Simulation summary

Formula & Space group & Case & Theory & Remark & Result \\
\hline
TiTaN2 & #141 & interstitial O, most stable interstitial site, O with 2 Ti + 2 Ta + 4 N neighbours, relative to gas-phase O2 & PBEsol on rescaled r2SCAN geometries & not checked against measurements; the real crystal is probably full of vacancies, unlike this ideal one & solution energy (without zero-point energy) 1.39 eV; solution energy (with zero-point energy from r2SCAN) 1.46 eV \\
titanium trialuminide & #139 & bound I–vacancy pair, with the vacancy on the Al site,, lowest-energy Al site, I coordinated by 4 Ti and 8 Al, vacancy formation energy included, I from HI releasing H2, Al referenced to the pure element & RPBE on rescaled r2SCAN geometries & not checked against measurements & solution energy (without zero-point energy) 2.49 eV; solution energy (with zero-point energy from r2SCAN) 2.51 eV \\
an extra Ag atom in amorphous La2Si2O7 & - & charge 0, mean over cells' lowest sites & HSE06 on r2SCAN geometries & not checked against measurements; a learned potential made the glass; the glass settled further in some cells & solution energy (against a free Ag atom) 0.29 eV \\
single interstitial Al atom in a-Al2SiO5 & - & charge state 0, ground-state site in each structural model, averaged over models & DD-PBE0 on r2SCAN geometries & not checked against measurements; a learned potential made the glass; charge or spin leaves the guest in some cells & solution energy (against a free Al atom) -2.12 eV \\
nickel monosilicide & #62 & La-on-Ni substitution & optB86b-vdW on r2SCAN geometries & not checked against measurements & solution energy (against bulk La and bulk Ni) 4.55 eV \\
niobium diboride & #191 & Pd-on-Nb substitution & PBEsol on r2SCAN geometries & not checked against measurements & solution energy (against bulk Pd and bulk Nb) 3.04 eV \\
RuTi & #221 & K-on-Ti substitution, rich limits from the elemental reference phases or the onset of spontaneous vacancy formation, neglecting secondary compound phases & r2SCAN meta-GGA & not checked against measurements; may not be converged with the cell's size & solution energy (Ru-rich, K from bulk K) 5.23 eV; solution energy (Ti-rich, K from bulk K) 6.93 eV \\
MoP & P-6m2 & interstitial F, most stable site, F next to 3 Mo and 6 P, F taken from F2 gas & r2SCAN meta-GGA & not checked against measurements & solution energy (without zero-point energy) 0.58 eV; solution energy (with zero-point energy) 0.63 eV \\
TiAlN2 & I41/amd & interstitial Cd, an ordered alloy & r2SCAN meta-GGA & not checked against measurements; a lower, disordered structure isn't counted; it pushes an atom of Ti off its site & solution energy (against bulk Cd) 12.50 eV \\
borosilicate glass (BSG) with 4 B atoms per 15 Si atoms (Si30B8O72 cell) & - & one NH3 molecule, energetically preferred site in one glass model, centered 2.19 Å from the nearest atom of the unperturbed network, closest approach N–B at 1.67 Å & rev-vdW-DF2 on r2SCAN+rVV10 geometries & not checked against measurements; the glass is a bond-switching model & solution energy (from the free gas, negative if bound) -1.02 eV \\
Au & Fm-3m & Cl trapped at a vacancy, Cl next to 12 Au, including the vacancy's formation, Cl taken from HCl with release of H2 & RPBE on rescaled r2SCAN geometries & not checked against measurements & solution energy (without zero-point energy) 2.22 eV; solution energy (with zero-point energy from r2SCAN) 2.20 eV \\
V atom dissolved interstitially in amorphous Ru72B28 & - & largest interstitial voids as initial sites, relaxed, arithmetic mean over sites & r2SCAN meta-GGA & not checked against measurements; a learned potential made the glass & solution energy (against bulk V) -0.64 eV; solution energy at the easiest hop's saddle (against bulk V) 1.02 eV \\